Calculated properties

The ligand transfer F* + SiCl2(CH3)2 → Cl* + SiFCl(CH3)2, which hands Cl to a top Hf atom (originally bonded to 5 F and 1 O) on amorphous HfO$_2$ with 6.7 F/nm² (surface unit cell of 1.19 nm²) was studied in r²SCAN+rVV10 (remark: one patch of a glass that a learned potential made; the surface is metastable, as it has a lower form), where its Bader charge of the reacting Hf atom at the transition state equals 2.80 e, its Bader charge of the reacting F atom at the transition state equals -0.82 e, its Bader charge of the reacting Si atom at the transition state equals 2.96 e and its Bader charge of the reacting Cl atom at the transition state equals -0.71 e.

Within r²SCAN+rVV10, the reaction O-H* + Hf(OtBu)4 → O-Hf(OtBu)3* + tBuOH (Hf(OtBu)4 = tetrakis(tert-butoxo)hafnium) at a full inhibitor layer of trimethoxy(propyl)silane (bound by Si(nPr)(OMe)3 + H* → SiC5H13O2* + CH4O; 2.8 per nm²), less one molecule per cell, on a-SiO$_2$ (4.1 OH/nm²) (1.45 nm² surface unit cell) (remark: one patch of a glass that a learned potential made; the slab has a lower form) is found to have a Bader charge of the reacting Hf atom at the transition state of 2.65 e.